First-principles data

[r²SCAN] cubic TiTaW2 (space group F-43m): formation energy = -0.02 eV/atom
[PBEsol] monoclinic Ba2CaMoO6 (space group C2/m): formation energy = -2.79 eV/atom
[r2SCAN+SOC] hexagonal Sc3AuZn3Si2 (space group P-62m): formation energy = -0.74 eV/atom
[SOGGA] orthorhombic WMoO4 (space group Imm2): formation energy = -1.55 eV/atom
[vdW-DF3-opt1] hexagonal TiMo2GaC2 (space group P6_3/mmc): formation energy = -0.54 eV/atom
[SevenNet-0 (machine-learned potential)] tetragonal LiCuSc2Se4 (space group I-42m): formation energy = -1.21 eV/atom
[PBEsol] tetragonal Ca4PdZn (space group P4/mmm): formation energy = -0.30 eV/atom
[r2SCAN+SOC] Cu2InBTe4 (space group I-4) (remark: doubtful: it includes the strain energy of another functional's geometry): formation energy = -0.09 eV/atom
[optB88-vdW] BaSn2I6 (space group R-3m): formation energy = -1.38 eV/atom
[LDA] orthorhombic calcium zirconium trioxide (CaZrO3) (space group Cmcm): formation energy = -3.69 eV/atom [experimental value: CaZrO3 (perovskite, Pnma): formation enthalpy = -1766.9 kJ/mol (298.15 K)]
[LDA] monoclinic CsRb2Ir3S6 (space group Cm): formation energy = -0.94 eV/atom
[PBEsol] orthorhombic Ag2PdF3Br (space group Amm2): formation energy = -0.80 eV/atom
[HSE06] rhombohedral zinc silicon diarsenide (ZnSiAs2) (space group R3m) (remark: doubtful: it includes the strain energy of another functional's geometry): formation energy = -0.16 eV/atom [experimental value: ZnSiAs2 (I-42d): formation enthalpy = -92.9 kJ/mol]
[RPA@r2SCAN] cubic sodium tetrahydridogallate (NaGaH4) (space group F-43m): formation energy = -0.06 eV/atom
[r2SCAN+D3(BJ)] monoclinic TiMoReS6 (space group Cm): formation energy = -1.09 eV/atom
[r2SCAN+SOC] tetragonal Mg2Sc2Cd3Zn (space group P-4m2): formation energy = -0.29 eV/atom
[r²SCAN] orthorhombic In4GaSb5 (space group Imm2): formation energy = -0.23 eV/atom
[r²SCAN] tetragonal ScZr2Al (space group P4/mmm): formation energy = -0.29 eV/atom
[rMS-RPBEl] KNaTeCl6 (space group P312): formation energy = -1.17 eV/atom
[PBEsol] SrAs2Se3S (space group P1): formation energy = -0.63 eV/atom
[PBEsol] Cd6ZnS7 (space group R3m): formation energy = -0.66 eV/atom
[HSE06] Ge2SnS2Te (space group P3m1): formation energy = -0.16 eV/atom
[MACE-MPA-0+D3(BJ) (machine-learned potential)] CsLiSnBr5Cl (space group P1): formation energy = -1.45 eV/atom
[PBEsol] monoclinic InGaAl4N5As (space group Cm): formation energy = -0.78 eV/atom
[PET-OMat-S (machine-learned potential)] Ba2AuBi (space group Fm-3m): formation energy = -0.85 eV/atom
[rev-vdW-DF2] hexagonal BaLaZn4 (space group P6/mmm): formation energy = -0.32 eV/atom
[LDA] tetragonal Ga2AlP2N (space group I-4m2) (remark: doubtful: it includes the strain energy of another functional's geometry): formation energy = -0.45 eV/atom
[r2SCAN+SOC] monoclinic W7Ir (space group C2/m): formation energy = 0.08 eV/atom
[PBEsol] monoclinic Ta2PdAuAl2 (space group C2/m): formation energy = -0.38 eV/atom
[PBEsol] orthorhombic Ca4Au4Sb3As (space group Imm2): formation energy = -0.82 eV/atom
[PBEsol] tetragonal SnAuAgIn (space group P4_2/mmc): formation energy = -0.02 eV/atom
[HSE06] Sn2Ge3 (space group R3m): formation energy = 0.05 eV/atom